{"formula": "a-InGaZnO4 model prepared by cooling at 270 K/ps", "case": "Ga atom (bonded to 4 O at 1.80 to 1.92 Å) (the lower in coupling of 2 such), sample 2, generated by quenching, no defect introduced", "xc": "r2SCAN with semicore states", "remark": "such values missed their lab check; a learned potential made the glass", "⁷¹Ga quadrupole coupling C_Q (eQV_zz/h) [MHz]": -23.4}
{"formula": "amorphous In-Ga-Zn oxide (In:Ga:Zn = 1:1:2)", "case": "Ga atom (bonded to 4 O at 1.82 to 1.86 Å), defect-free, quenched sample 5", "xc": "LAK on r2SCAN geometries", "remark": "such values missed their lab check; a learned potential made the glass", "⁷¹Ga quadrupole coupling C_Q (eQV_zz/h) [MHz]": 10.3}
{"formula": "amorphous Ga2O3", "case": "Ga atom (bonded to 4 O; to 5 O without the defect; 2.43 Å from the defect) at interstitial H (charge +1; as a hydroxyl; nearest metals Ga at 2.4 Å, Ga at 2.5 Å, Ga at 2.6 Å, Ga at 2.7 Å and Ga at 3.2 Å)", "xc": "HSE06 on r2SCAN geometries", "remark": "such values missed their lab check; a learned potential made the glass", "⁷¹Ga quadrupole coupling C_Q (eQV_zz/h) [MHz]": 12.9}
{"formula": "amorphous phase of In-Ga-Zn-O with 2:2:1 cation stoichiometry", "case": "Ga atom (bonded to 4 O; 3.03 Å from the defect) at interstitial H (charge +1; as a hydroxyl; nearest metals In at 2.6 Å, Ga at 2.6 Å, In at 2.7 Å, Ga at 2.7 Å and Ga at 3.0 Å)", "xc": "LAK on r2SCAN geometries", "remark": "such values missed their lab check; a learned potential made the glass", "⁷¹Ga quadrupole coupling C_Q (eQV_zz/h) [MHz]": -9.5}
{"formula": "amorphous phase of In-Ga-Zn-O with 1:4:1 cation stoichiometry", "case": "Ga atom (bonded to 6 O; 3.69 Å from the defect) at interstitial H (charge +1; as a hydroxyl; nearest metals Ga at 2.3 Å, Zn at 2.5 Å, Ga at 2.5 Å, Ga at 2.5 Å and Zn at 2.8 Å)", "xc": "r2SCAN", "remark": "such values missed their lab check; a learned potential made the glass", "⁷¹Ga quadrupole coupling C_Q (eQV_zz/h) [MHz]": 11.4, "asymmetry parameter η of the electric field gradient tensor": 0.72}
{"formula": "amorphous Ga-Zn mixed oxide with a molar Ga-to-Zn ratio of 5:1", "case": "Ga atom (bonded to 4 O at 1.83 to 1.86 Å) (the higher in coupling of 2 such), sample 2, generated by quenching, no defect introduced", "xc": "r2SCAN", "remark": "such values missed their lab check; a learned potential made the glass", "⁷¹Ga quadrupole coupling C_Q (eQV_zz/h) [MHz]": 26.9, "asymmetry parameter η of the electric field gradient tensor": 0.23}
{"formula": "amorphous Ga-Zn mixed oxide with a molar Ga-to-Zn ratio of 2:1", "case": "Ga atom (bonded to 4 O; 3.19 Å from the defect) at an O vacancy holding one H (charge +1; as H on metal; the missing O was bonded to 2 Ga and 1 Zn; nearest metals Ga at 1.8 Å, Zn at 2.0 Å, Ga at 2.5 Å, Zn at 3.1 Å and Ga at 3.3 Å)", "xc": "r2SCAN", "remark": "such values missed their lab check; a learned potential made the glass", "⁷¹Ga quadrupole coupling C_Q (eQV_zz/h) [MHz]": -15.2, "asymmetry parameter η of the electric field gradient tensor": 0.07}
{"formula": "amorphous Ga-Zn mixed oxide with a molar Ga-to-Zn ratio of 1:2", "case": "Ga atom (bonded to 4 O; 3.85 Å from the defect) at an O vacancy (charge 0; the missing O was bonded to 1 Ga and 2 Zn; nearest metals Zn at 1.4 Å, Ga at 1.5 Å, Zn at 2.2 Å, Ga at 3.2 Å and Ga at 3.5 Å)", "xc": "r2SCAN", "remark": "such values missed their lab check; a learned potential made the glass", "⁷¹Ga quadrupole coupling C_Q (eQV_zz/h) [MHz]": 21.3, "asymmetry parameter η of the electric field gradient tensor": 0.25}